When the reaction OH* + triazole → C2H2N3* + H2O (triazole = 1,2,4-triazole) on a-Al2O3 (7.2 OH/nm²) (surface cell area 1.11 nm², p = 10 Pa) is calculated with transition-state theory on HSE06-D3(BJ)//r2SCAN+rVV10 (remark: not checked against measurements; one patch of a glass that a learned potential made; other bonds change too; the slab has a lower form), the Ea for desorption of the gaseous product (Arrhenius, 250 °C) is 0.47 eV and the log10(k_des/s⁻¹) of the gaseous product at 250 °C is 12.2. When the reaction Ru(tmm)(CO)3 → Ru(tmm)(CO)2* + CO (Ru(tmm)(CO)3 = tricarbonyl(trimethylenemethane)ruthenium) at a full inhibitor layer of HCOOH (bound by HCOOH + OH* → CHO2* + H2O; 4.1 per nm²) on amorphous SiO2 with 4.1 OH per nm² (1.45 nm² cell, gas at 10 Pa) is calculated with transition-state theory on rev-vdW-DF2//r2SCAN+rVV10 (remark: not checked against measurements; one patch of a glass that a learned potential made; the separated products may be too high; the slab has a lower form; with estimated vibrations), the Ea for desorption of the gaseous product (Arrhenius, 250 °C) is 0.23 eV and the log10(k_des/s⁻¹) of the gaseous product at 250 °C is 12.9. When the reaction BuPO3H2* → BuPO3H2 at a full inhibitor layer of butylphosphonic acid (bound by BuPO3H2 + OH* → PC4H10O3* + H2O; 3.4 per nm²) on a-TiO2 (4.1 OH/nm²) (lateral cell area: 1.46 nm²) is calculated with transition-state theory on ωB97M-V//r2SCAN+rVV10 (remark: r2SCAN+rVV10 missed its lab check on layers' densities and losses; one patch of a glass that a learned potential made; with estimated vibrations), the Ea for desorption of the gaseous product (Arrhenius, 250 °C) is 1.43 eV and the log10(k_des/s⁻¹) of the gaseous product at 250 °C is 5.9. We ran transition-state theory on r2SCAN+rVV10 on the reaction [C4H9S]* + ZrCl4 → Cl* + [C4H9S]ZrCl3 at a full inhibitor layer of butanethiol (bound by BuSH → C4H9S* + ½ H2; 5.6 per nm²) on bare TiN(100) (1.78 nm² cell, gas at 10 Pa) (remark: not checked against measurements; in the adsorbed product the ligand only bridges to the surface; other bonds change too; the reference layer relaxed to a lower form; with estimated vibrations) and found that its Ea for desorption of the gaseous product (Arrhenius, 250 °C) is 1.11 eV, its log10 of the prefactor of desorption of the gaseous product in s⁻¹ at 250 °C is 19.8 and its log10(k_des/s⁻¹) of the gaseous product at 250 °C is 9.2. We ran transition-state theory on HSE06-D3(BJ)//r2SCAN+rVV10 on the reaction [C2H5O]* + HfCl4 → Cl* + [C2H5O]HfCl3 at a full inhibitor layer of ethanol (bound by EtOH + OH* → C2H5O* + H2O; 5.9 per nm²) on a-HfO2 (6.7 OH/nm²) (surface cell area 1.19 nm², p = 10 Pa) (remark: not checked against measurements; in the adsorbed product the ligand only bridges to the surface; one patch of a glass that a learned potential made; with estimated vibrations) and found that its Ea for desorption of the gaseous product (Arrhenius, 250 °C) is 0.93 eV and its log10(k_des/s⁻¹) of the gaseous product at 250 °C is 11.1. We ran transition-state theory on HSE06-D3(BJ)//r2SCAN+rVV10 on the reaction Si-H* + HfCl4 → Si-Cl* + HfHCl3 on β-Si3N4(0001) with 6.0 Si-H and 6.0 NH per nm² (1.50 nm² cell, gas at 10 Pa) (remark: not checked against measurements) and found that its Ea for desorption of the gaseous product (Arrhenius, 250 °C) is 0.80 eV and its log10(k_des/s⁻¹) of the gaseous product at 250 °C is 9.8. When the reaction OH* + BuPO3H2 → O2P(OH)Bu* + H2O (BuPO3H2 = butylphosphonic acid) on a-Ta2O5 (4.7 OH/nm²) (surface cell area 1.27 nm², p = 10 Pa) is calculated with transition-state theory on optB88-vdW//r2SCAN+rVV10 (remark: not checked against measurements; one patch of a glass that a learned potential made; the slab has a lower form; with estimated vibrations), the Ea for desorption of the gaseous product (Arrhenius, 250 °C) is 1.15 eV and the log10(k_des/s⁻¹) of the gaseous product at 250 °C is 5.2. When the reaction Mo(MeCp)(CO)2(NO) → Mo(MeCp)(CO)(NO)* + CO (Mo(MeCp)(CO)2(NO) = dicarbonyl(methylcyclopentadienyl)(nitrosyl)molybdenum) on AlN(0001) with every outermost Al atom capped, 75% by NH2 and 25% by NH3 (surface cell area 1.00 nm², p = 10 Pa) is calculated with transition-state theory on r2SCAN+rVV10 (remark: not checked against measurements; the polar slab has an unscreened field), the Ea for desorption of the gaseous product (Arrhenius, 250 °C) is 0.10 eV, the log10 of the prefactor of desorption of the gaseous product in s⁻¹ at 250 °C is 13.6 and the log10(k_des/s⁻¹) of the gaseous product at 250 °C is 12.6. We ran transition-state theory on HSE06-D3(BJ)//r2SCAN+rVV10 on the reaction [C6H6N]* + HfCl4 → Cl* + [C6H6N]HfCl3 at a full inhibitor layer of aniline (bound by aniline + OH* → C6H6N* + H2O; 4.3 per nm²), less one molecule per cell, on amorphous InGaZnO4 with 6.9 OH per nm² (1.16 nm² cell, gas at 10 Pa) (remark: not checked against measurements; one patch of a glass that a learned potential made; the separated products may be too high; the slab has a lower form; with estimated vibrations) and found that its Ea for desorption of the gaseous product (Arrhenius, 250 °C) is 1.18 eV and its log10(k_des/s⁻¹) of the gaseous product at 250 °C is 9.1. When the reaction [C4H12NSi]H* + Hf(NMe2)4 → [C4H12NSi]Hf(NMe2)3* + HNMe2 (Hf(NMe2)4 = tetrakis(dimethylamido)hafnium) at a full inhibitor layer of bis(dimethylamino)dimethylsilane (bound by SiMe2(NMe2)2 + 2 H* → SiC4H13N* + C2H7N; 2.0 per nm²) on amorphous WO3 with 4.1 OH/nm² (model of the native oxide on W) (surface cell area 1.46 nm², p = 10 Pa) is calculated with transition-state theory on r2SCAN+rVV10 (remark: not checked against measurements; one patch of a glass that a learned potential made; other bonds change too; the reference layer relaxed to a lower form; with estimated vibrations), the Ea for desorption of the gaseous product (Arrhenius, 250 °C) is 0.80 eV, the log10 of the prefactor of desorption of the gaseous product in s⁻¹ at 250 °C is 17.2 and the log10(k_des/s⁻¹) of the gaseous product at 250 °C is 9.5. We ran transition-state theory on r2SCAN+rVV10 on the reaction C3H9OSi* + H2O → C3H10OSi + OH* at a full inhibitor layer of (dimethylamino)trimethylsilane (bound by SiMe3(NMe2) + H* → SiC3H9* + C2H7N; 3.0 per nm²) on hydroxylated monoclinic ZrO2(-111), with 4.5 bridging OH per nm² (1.33 nm² cell, gas at 10 Pa) (remark: this method missed its lab check on layers' densities and losses) and found that its Ea for desorption of the gaseous product (Arrhenius, 250 °C) is 0.74 eV, its log10 of the prefactor of desorption of the gaseous product in s⁻¹ at 250 °C is 19.6 and its log10(k_des/s⁻¹) of the gaseous product at 250 °C is 12.5.